{"formula": "diamond cubic Si", "case": "Ge on a lattice site next to Zn on a lattice site (Ge_{Si}–Zn_{Si}), charge -1, spin 1/2, about Cs symmetry, nucleus: Si with 4 Si at 2.35 to 2.36 Å, 5.95 Å from the atom with the most spin, mean of 2 alike", "xc": "PBEsol on HSE06 geometries", "remark": "sensitive to the k-mesh", "net spin on the atom (in its Voronoi cell) [electrons]": 0.027}
{"formula": "4H-SiC", "sg": "P63mc", "case": "F on C's site next to interstitial N, 4H polytype, charge +1, spin 1/2, on the hexagonal site of C, about Cs symmetry, nucleus: Si with 4 C at 1.88 Å, 4.26 Å from the atom with the most spin", "xc": "r2SCAN on HSE06 geometries", "remark": "a lower, rearranged state exists", "net spin on the atom (in its Voronoi cell) [electrons]": 0.018}
{"formula": "alpha-quartz SiO2", "sg": "P3221", "case": "Hf on Si's site next to a vacancy of O, charge -1, spin 1/2, about C1 symmetry, nucleus: Hf with 3 O at 1.96 to 1.97 Å and 1 Si at 2.62 Å, part of the defect and with the most spin", "xc": "DD-PBE0 on HSE06 geometries", "remark": "a lower, rearranged state exists", "net spin on the atom (in its Voronoi cell) [electrons]": 0.558}
{"formula": "monoclinic HfO2", "sg": "P21/c", "case": "N on O's site, charge +2, spin 1/2, on the O site with 3 Hf at a mean 2.08 Å, about C1 symmetry, nucleus: Hf with 6 O at 2.03 to 2.28 Å and 1 N at 2.14 Å, 2.14 Å from the atom with the most spin", "xc": "r2SCAN on HSE06 geometries", "net spin on the atom (in its Voronoi cell) [electrons]": -0.007}